| Crystal | Case | Functional | Remark | (+4/+3) charge transition level above the VBM of β-Ga2O3 [eV] | (+3/+2) charge transition level above the VBM of β-Ga2O3 [eV] | (+2/+1) charge transition level above the VBM of β-Ga2O3 [eV] | (+1/0) charge transition level above the VBM of β-Ga2O3 [eV] |
|---|---|---|---|---|---|---|---|
| O vacancy with added NH near the interface of amorphous SiO2 on β-Ga2O3(-201) | 1.0 Å into the β-Ga2O3 from interface 1 | HSE06 | one site in one model; a metastable level; the passivant doesn't stay bonded at the defect; this method missed its lab check | 0.52 | 1.54 | 0.91 | 1.18 |